Fe5Si (space group #123) by PBEsol (remark: doubtful: it relaxed to a cell whose proportions differ from the given one's by over 8%) → volume 10.7 Å^3/atom
NiRuMo2 (space group #139) by PET-OMat-S (machine-learned potential) → volume 14.0 Å^3/atom